formula & space group & system & theory & calculated E$_{gap}$ [eV] \\
\hline
TiNiAl2 & Cmcm & (001) surface, 6.2 Å film & PBEsol & 0.00 \\
rhombohedral CaS$_{2}$O$_{6}$ & R3 & sheet, 2L & OFR2 & 5.79 \\
monoclinic Fe$_{5}$Ga (100) surface & C2/m & slab thickness = 13.8 Å & HSE06 & 0.00 \\
NbW8 & - & (100) film, about 10 Å thick & HSE06 & 0.00 \\
tetragonal Ni$_{5}$AsTe$_{2}$ & I4/mmm & sheet, 3L & r2SCAN+rVV10 & 0.00 \\
cubic MgHfPtPd (110) surface & F$\bar{4}$3m & slab thickness = 4.6 Å & HSE06 & 0.00 \\
cubic Rh$_{2}$CoAl (110) surface & Fm$\bar{3}$m & slab thickness = 4.2 Å & rMS-RPBEl & 0.00 \\
monoclinic TaNbO$_{5}$ (010) surface & P2$_{1}$/m & slab thickness = 5.7 Å & HSE06@PBE & 4.24 \\
tetragonal TiNb$_{4}$C$_{4}$ & I4/m & - & PBEsol & 0.00 \\
KLiZnTe2 & I-4m2 & (100) surface, 8.7 Å film & r2SCAN+D3(BJ)-ATM & 1.65 \\
rhombohedral Mg$_{2}$Pb$_{2}$SnS$_{5}$ (11$\bar{2}$0) surface & R3m & slab thickness = 3.9 Å & HSE06 & 3.09 \\
tetragonal Ga$_{2}$SbS$_{4}$ (100) surface & I4/m & slab thickness = 3.6 Å & rMS-RPBEl & 0.00 \\